We ran r2SCAN+D3(BJ) on SnZr₂S₂Se₄ [P3m1] and found that its calculated density is 5.059 g/cm3, its average nearest-neighbor distance is 2.653 Å, its cell parameter a is 3.759 Å, its lattice parameter c is 18.27 Å and its average Sn-site bond length (6 nearest neighbors) is 2.693 Å.
When Sn₂FeBa₃O₉ [P-3m1] (uniaxially strained by -0.8% along [11-20]) is calculated with PBEsol, the volume is 13.3 Å3/atom.